Simulation summary

* alpha-Al2O3, Ta_i, charge +1, spin 1, about S6 symmetry, nucleus: Al with 6 O at 1.82 to 2.01 Å, 2.87 Å from the atom with the most spin, mean of 6 alike: HSE (remark: the isotropic part lacks core polarization) isotropic ²⁷Al hyperfine coupling a 2.12 MHz, axial ²⁷Al hyperfine coupling b (A∥ = a + 2b) 0.65 MHz
* wurtzite AlN [P63mc], Zn_Al-Va_N complex, charge +1, spin 1/2, about Cs symmetry, nucleus: Al with 3 N at 1.82 to 1.83 Å, 3.53 Å from the atom with the most spin: PBEsol on HSE06 geometries (remark: the isotropic part lacks core polarization) isotropic ²⁷Al hyperfine coupling a 6.83 MHz, axial ²⁷Al hyperfine coupling b (A∥ = a + 2b) 5.41 MHz